r2SCAN+rVV10 predicts that trifluoroacetylacetone (enol) adsorbed on bare Cu(111) (molecularly adsorbed at 1.14 per nm²) has a nearest nonbonded approach of adsorbate O to surface Cu of 2.72 Å.